DFT results

[WC] Ti5Ta3N4 (P4mm): density of states within about 0.4 eV of the Fermi level = 0.725 states/eV per atom